Computed values

Pd on Zr's site in amorphous Zr41Si11N48, mean over sites | r2SCAN (remark: not checked against measurements; a learned potential made the glass; other atoms move most in some hops; some hops don't start from their lowest state; sites were chosen for an easy hop of the host's atom) | E<sub>m</sub> (hop into adjacent Zr vacancy): 0.65 eV
Zr-site B in amorphous Zr<sub>41</sub>Si<sub>11</sub>N<sub>48</sub>, mean value over the sites sampled | RPBE on r2SCAN geometries (remark: not checked against measurements; a learned potential made the glass; some hops don't start from their lowest state; sites were chosen for an easy hop of the host's atom) | E<sub>m</sub> (hop into adjacent Zr vacancy): 1.17 eV